Q: What does r2SCAN+rVV10 give for Cs2Ni3S4 (space group #194) (at 300 K)?
A: The size of cubic forces relative to harmonic forces in per cent for classical thermal motion is 20, the four-phonon percentage of the total scattering rate of heat-carrying phonons is 8 and the coherences' conductivity κ_C as a percentage of total lattice thermal conductivity is 3.